When 1T-TiTe₂ (under uniaxial strain of +1.5% in the [11̄00] direction) is calculated with r2SCAN+D3(BJ), the density of states within about 0.2 eV of the Fermi energy is 0.430 states/eV per atom, the average Fermi velocity is 3.889 10⁵ m/s, the strain energy E_s is 1.223 meV atom⁻¹ and the stress along the uniaxial loading direction (positive for tension) is 1.067 GPa.

We ran r2SCAN on Sr₅CaMg₂Ag₄ (I4/mmm) (using the BaSr₅Mg₂Ag₄ cell parameters) and found that its density of states within about 0.4 eV of the Fermi energy is 0.770 states/eV per atom.

When full-Heusler TaFe₂Al (Fm3̄m) ((110) biaxial strain, ε = +0.8%) is calculated with PBEsol+SOC (remark: doubtful: the gap is so narrow that the bands may be crossed or inverted), the computed bandgap energy is 0.08 eV.

When SrSnF₆ (P312) (shear strain of +3.6% between the [112̄0] and [11̄00] directions) is calculated with PBEsol, the frequency of the lowest Γ-point optical mode (negative values denote imaginary frequencies) is 57.46 cm-1, the average electronic part of the relative permittivity is 2.063 and the mean long-wavelength refractive index is 1.436.